DFT results

## 4H-carborundum, C-site H (H<sub>C</sub>), 4H polytype, H displaced from the quasi-cubic C site, q = +1, without phonon-carrier scattering, orientation-averaged
r2SCAN + T-matrix and Boltzmann transport results
remark: this method missed its lab check on dopants that give free carriers; the defect's scattering is probably a little low
threshold defect concentration (lowering the lattice thermal conductivity at 300 K by 10%): 1.4e+18 cm⁻³
threshold defect concentration (lowering the lattice thermal conductivity at 300 K by 50%): 2.7e+19 cm⁻³

## bixbyite indium sesquioxide in No. 206, In-site Cu (Cu<sub>In</sub>), In site with S<sub>6</sub> symmetry, charge state +2, free-carrier scattering neglected
HSE06 (partly with r2SCAN force constants) + T-matrix and Boltzmann transport results
remark: the same calculation in r2SCAN missed its lab check on dopants that give free carriers; the defect's scattering is probably a little low
threshold defect concentration (lowering the lattice thermal conductivity at 300 K by 10%): 1.2e+20 cm⁻³

## isolated Ti atom on a suspended pristine GaS monolayer, adatom binding site, substrate supercell of 64 atoms
r2SCAN+rVV10 results
highest filled level relative to the vacuum (on the atom's side): -3.91 eV
lowest empty level relative to the vacuum (on the atom's side): -3.48 eV

## electron-attachment-induced PH<sub>3</sub> loss from gas-phase ZrCl<sub>4</sub>(PH<sub>3</sub>) giving ZrCl<sub>4</sub>⁻
B2GP-PLYP-D3(BJ)//ωB97X-D3(BJ) results
remark: not checked against measurements
thermochemical threshold energy at 0 K: -1.01 eV

## C_Se in free-standing monolayer 1T-HfSe<sub>2</sub>
rev-vdW-DF2 results
remark: a shallow level, mostly set by the cell's size; depends on the cell's size; one charge is never the lowest in HSE06 (negative U); such values missed their lab check
transition level above valence band (-1/-2): 0.49 eV
transition level below conduction band (-1/-2): 0.08 eV
transition level relative to the vacuum level (-1/-2): -5.21 eV

## amorphous In-Ga oxide (In:Ga = 1:1), O atom (bonded to 2 In and 2 Ga; to 1 In and 2 Ga without the defect; 3.30 Å from the defect) at an O vacancy (charge 0; the missing O was bonded to 2 In and 1 Ga; nearest metals In at 1.8 Å, In at 2.3 Å, Ga at 3.0 Å, Ga at 3.1 Å and Ga at 3.3 Å)
DFT-r2SCAN results
remark: such values missed their lab check; a learned potential made the glass; the sign means little, as η is near 1
quadrupole coupling C_Q of ¹⁷O: 1.33 MHz
field-gradient asymmetry η: 0.96

## sapphire (aluminium oxide), Al-site Cr (Cr<sub>Al</sub>), net magnetization 2 μB (q = +1), 3 μB (q = 0)
HISS results
remark: such values missed their lab check
vertical emission energy if radiative (electron capture at charge +1): 6.54 eV
vertical photoionization energy (electron release from charge 0): 8.96 eV
vertical emission energy if radiative (hole capture at charge 0): 0.49 eV
vertical photoionization energy (hole release from charge +1): 2.91 eV

## bare NiSi(010), in the setting Pnma, whose b is the shortest axis, Si atom (bonded to 3 C and N) of intact adsorbed SiMe3(NMe2), coverage 0.89 per nm²
r2SCAN ΔSCF on r2SCAN+rVV10 geometries results
remark: its lab check passed, but had no case like this; the thin slab distorts; the surface is metastable, as it has a lower form
initial-state part of the Si 2p3/2 shift (relative to the substrate's own line): 0.44 eV

## La-Ni-Sn compound LaNi<sub>2</sub>Sn<sub>2</sub> in No. 129, r2SCAN-relaxed structure
r2SCAN + spin-orbit coupling results
ballistic conductance per area (across the (001) plane): 0.428 ×10¹⁵ S/m²
ballistic conductance per area (across the (100) plane): 0.593 ×10¹⁵ S/m²
ballistic conductance per area (across the (110) plane): 0.607 ×10¹⁵ S/m²
ballistic conductance per area (across the (101) plane): 0.588 ×10¹⁵ S/m²
ballistic conductance per area (across the (111) plane): 0.599 ×10¹⁵ S/m²

## substitutional Hf on one Si site 4.2 Å below the Si-terminated TaSi<sub>2</sub>(10-12) surface
BEEF-vdW on rescaled rev-vdW-DF2 geometries results
remark: the same calculation in rev-vdW-DF2 missed its lab check on pure metals
substitution energy (Hf taken from solid Hf, Si returned to solid Si): 1.62 eV

## isolated neutral Mg–Pb atom pair, lowest electronic state found, interaction energy divided by the bare nuclear Coulomb repulsion
scalar-relativistic r2SCAN results
remark: not checked against measurements
screening function (0.25 Å apart): 0.164
screening function (0.3 Å apart): 0.127
screening function (0.35 Å apart): 0.100
screening function (0.4 Å apart): 0.0800
screening function (0.45 Å apart): 0.0645
screening function (0.5 Å apart): 0.0522

## Ca-Cu-Al compound Ca<sub>3</sub>Cu<sub>2</sub>Al<sub>7</sub> in No. 166, r2SCAN-relaxed structure
DFT-r2SCAN results
product ρλ of resistivity and mean free path (constant mean free path, along a): 13.6 ×10⁻¹⁶ Ω m²
product ρλ of resistivity and mean free path (constant mean free path, along c): 24.0 ×10⁻¹⁶ Ω m²
product ρλ of resistivity and mean free path (constant mean free path, from the conductivity's mean over directions): 15.9 ×10⁻¹⁶ Ω m²

## dissociation of TaH<sub>2</sub>F into TaHF and H in the gas phase
PBE0-D3(BJ)//ωB97X-D3(BJ) results
remark: not checked against measurements; a ground state's spin is unsure
bond dissociation energy at 0 K: 3.21 eV

## reaction SiH2SiH2* → 2 SiH2* on Co/Si-terminated CoSi(100) precovered with 12.8 Si per nm², supercell area of 1.17 nm²
harmonic transition-state theory on RPBE//rev-vdW-DF2 results
remark: the surface itself rearranges
log10 of the forward rate constant in s⁻¹ (200 °C): 0.5
log10 of the forward rate constant in s⁻¹ (300 °C): 2.7
log10 of the forward rate constant in s⁻¹ (400 °C): 4.3

## a-Ta<sub>2</sub>O<sub>5</sub> slab with 4.7 surface OH per nm², reaction Ru(EtCp)(dmpd) → Ru(EtCp)* + dmpd* (Ru(EtCp)(dmpd) = (2,4-dimethylpentadienyl)(ethylcyclopentadienyl)ruthenium), surface cell area 1.27 nm², p = 10 Pa
transition-state theory on rev-vdW-DF2//r2SCAN+rVV10 results
remark: this method missed its lab check on sticking probabilities; a lower path may exist; one patch of a glass that a learned potential made; the product can fall back, so it assumes a further step that takes 1 s; the slab has a lower form; with estimated vibrations
log10 of the net rate per site in s⁻¹, ignoring competing reactions (150 °C): -34.0
log10 of the net rate per site in s⁻¹, ignoring competing reactions (250 °C): -30.2
log10 of the net rate per site in s⁻¹, ignoring competing reactions (350 °C): -27.5
log10 of the net rate per site in s⁻¹, ignoring competing reactions (450 °C): -25.6

## cassiterite (stannic oxide), C<sub>i</sub> migration, path: the lowest for long-range travel along one line, charge +4
DFT-HSE06 results
remark: not checked against measurements
migration barrier: 0.86 eV

## rhombohedral nickel subsulphide, r2SCAN-relaxed structure
HSE06 + Boltzmann transport with a constant mean free path results
remark: the same calculation in r2SCAN missed its lab check
apparent carrier density from the size of the mean Hall coefficient at 295 K: 4.78 ×10²² cm⁻³
Hall mobility at 295 K per nm of mean free path: 0.829 cm²/(V s)

## Al-Mo compound Al<sub>8</sub>Mo<sub>3</sub> in No. 12, C in an interstitial position (C<sub>i</sub>), angle between the a and c axes of 101°
r2SCAN + defect scattering theory results
remark: not checked against measurements; only the initial slope, as a whole at.% may add far less; may not be converged with the cell's size
residual resistivity in the dilute limit (averaged over directions): 6590 μΩ cm per at.%
residual resistivity in the dilute limit (along a): 4560 μΩ cm per at.%
residual resistivity in the dilute limit (along b): 10100 μΩ cm per at.%
residual resistivity in the dilute limit (along c): 5400 μΩ cm per at.%

## wurtzite-type Al<sub>0.75</sub>Sc<sub>0.25</sub>N with calcium substituted on 2.08% and silicon on 2.08% of the cation sites, relaxed lattice parameters and positions (zero stress), one Al<sub>34</sub>Sc<sub>12</sub>SiCaN<sub>48</sub> SQS, no configurational averaging
r2SCAN+rVV10 results
mean Bader charge of Al: 2.49 e
mean Bader charge of Sc: 1.88 e
mean Bader charge of Ca: 1.42 e
mean Bader charge of Si: 3.13 e
mean Bader charge of N: -2.33 e

## gas-phase electron-impact dissociative ionization e + SnCl<sub>4</sub> → SnCl<sub>3</sub>⁺ + Cl + 2e
r2SCAN-D4//ωB97X-D3(BJ) results
remark: not checked against measurements
thermochemical threshold energy at 0 K: 12.24 eV

## *AlHCl → *AlH + *Cl over Ru(0001)
rev-vdW-DF2 results
remark: this method puts whole depositions too far uphill
reaction energy (each species adsorbed separately): 0.22 eV

## B at the coincidence interface of Ir(111) with Si-terminated 3C-SiC(111), one solute atom per 0.77 nm², matched at 4:3 surface cells, rotated by 30°, SiC strained by 1.9% and 1.9%
RPBE results
remark: the same calculation in r2SCAN missed its lab check; an idealized interface, with no sites tried inside the SiC; the conductor would break within itself first
Rice-Wang change in the work of separation per solute atom (negative if embrittling) (solute on the Ir fracture surface): -0.09 eV

## amorphous In-Ga-O with In:Ga = 3:1, O atom (neighbours In at 2.18 Å (which has 5 O), In at 2.26 Å (6 O), In at 2.27 Å (5 O), In at 2.31 Å (6 O)), sample 2, generated by quenching, no defect introduced, smeared by 1 eV, energy axis anchored to the peak position measured for ZnO
LAK with a full core hole on r2SCAN geometries results
remark: not checked against measurements; a learned potential made the glass
peak cross-section of the O K-edge absorption (1st of 4 peaks): 0.97 Mb
peak cross-section of the O K-edge absorption (2nd of 4 peaks): 0.89 Mb
peak cross-section of the O K-edge absorption (3rd of 4 peaks): 0.37 Mb
peak cross-section of the O K-edge absorption (4th of 4 peaks): 0.39 Mb

## α-quartz SiO2 in P3221, As on Si's site next to Ge on Si's site, charge 0, spin 1/2, about C1 symmetry, nucleus: Si with 4 O at 1.61 to 1.62 Å, 3.18 Å from the atom with the most spin
DFT-HSE06 results
remark: this charge is never the stable one
net spin on the atom (in its Voronoi cell): 0.005 electrons
net s spin on the atom (in its PAW sphere): 0.002 electrons
net p spin on the atom (in its PAW sphere): 0.003 electrons
net d spin on the atom (in its PAW sphere): 0.001 electrons